Crystal, Case, Functional, Remark, BE(Si 2p3/2) relative to E_vac of the surface prior to adsorption (single-line experimental calibration) [eV], ΔBE(Si 2p3/2) vs. the substrate peak [eV], "Si 2p3/2 XPS shift due to initial-state effects, measured from the substrate's own peak [eV]", Si 2p3/2 final-state shift vs. the substrate line [eV]
Si0.5Ge0.5(100)-(2×1) with the dangling bond of every dimer atom saturated by one H, "surface Si atom (bonded to Si and 2 Ge, and to Si of the adsorbate; level with the adsorbate-free surface's top heavy atom) beside the adsorbed product of the step Si-H* + SiH(NMe2)3 → Si-SiH(NMe2)2* + HNMe2, adsorbate coverage of 0.82 per nm²", r²SCAN ΔSCF on r²SCAN+rVV10 geometries, "its lab check passed, but had no case like this; one random arrangement of the alloy; the product may have lower forms", 103.85, -0.11, -0.20, 0.09
pristine β-Si3N4(0001), "Si atom (bonded to 3 H and Si; 2.1 Å above the adsorbate-free surface's top heavy atom) of intact adsorbed Si2H6, adsorbate coverage of 0.67 per nm²", r²SCAN ΔSCF on r²SCAN+rVV10 geometries, "its lab check passed, but had no case like this; the surface is metastable, as it has a lower form; at best metastable, as a reacted form is lower", 106.71, -0.10, 0.00, -0.10